[r2SCAN+rVV10] bare m-HfO2(-111) surface, surface O atom (bonded to 2 Hf, and to Si of the adsorbate; 0.1 Å above the adsorbate-free surface's top heavy atom) beside intact adsorbed Si2Cl6, at a coverage of 0.76/nm² (remark: at best metastable, as a reacted form is lower): shortest bond length O-Hf = 2.16 Å, longest bond length O-Hf = 2.24 Å, bond length O-Si (to the adsorbate) = 1.64 Å